{"compound": "RbCoS2", "space_group": "R-3m", "method": "r2SCAN+rVV10", "magnetic moment [μB per atom]": 0.00}
{"compound": "CsCl-type thallium bromide(211)", "method": "r2SCAN+rVV10", "surface energy [J/m²]": 0.30}
{"compound": "silicon doped with 2×10¹³ cm⁻³ of aluminum at a strain of +0.4%", "method": "effective-mass theory with HSE06 parameters", "rms radius [nm]": 2.53}
{"compound": "spinel zinc cobaltite", "method": "r2SCAN+U", "magnetic moment [μB per atom]": 0.00}
{"compound": "SiO2: α-quartz with 1 B, 2 O and 1 H added, structure e8d3cc", "method": "DFT-r2SCAN", "energy from the start [eV]": -0.46}
{"compound": "Y2WO6 (yttrium oxytungstate)", "space_group": "P-42_1m", "method": "DFT-r2SCAN", "energy above competing phases [meV/atom]": 35}
{"compound": "tetragonal niobium oxyphosphate", "method": "DD-r2SCANH with spin-orbit coupling", "calculated band gap [eV]": 6.18}
{"compound": "H in Cu with 100 ppm Mo at 240 °C", "method": "PBE with harmonic solubility and trapping", "log10 of the apparent Sieverts' constant in mol/(m³ Pa^½)": -4.86}
{"compound": "H|Ge1Si2|CH3 at −1.5% strain with 17×10¹² holes per cm²", "method": "Quantum ESPRESSO (PBE, charged gate)", "Stark shift of the gap [meV]": 89, "capacitance-equivalent thickness [nm]": 1.67}
{"compound": "Ni (nickel)", "system": "spin polarisation off", "method": "DFT-r2SCAN", "density [g/cm³]": 9.38, "cohesive energy [eV/atom]": 4.53, "states at Fermi level [per eV per atom]": 3.422, "lab value": "Ni (Fm-3m): density 8.9 g/cm³ (fibre); Ni (fcc, Fm-3m): cohesive energy 429.7 kJ/mol (heat of sublimation)"}
{"compound": "ordered Sn0.5Ge0.5O", "space_group": "C2", "method": "vdW-DF3-opt2", "density [g/cm³]": 5.09}
{"compound": "Er2MgNi2", "space_group": "Cmmm", "system": "(010) surface", "method": "RPBE", "remark": "on the Er side of (010), nearest to Ni", "barrier to splitting gaseous N2 in RPBE [eV]": 0.49, "barrier to splitting adsorbed N2 in RPBE [eV]": 1.22, "transition-state energy for splitting N2 in RPBE [eV]": 0.49, "energy of N2's fragments side by side in RPBE [eV]": -1.14}